crystal & space group & method & result \\
\hline
ZnFe₂S₄ & Ama2, No. 40 & HSE06 hybrid DFT & computed minimum vertical gap between the valence and conduction bands 1.62 eV \\
Cu2O(SeO3) & Cc & r2SCAN+U & E_form -0.80 eV/atom \\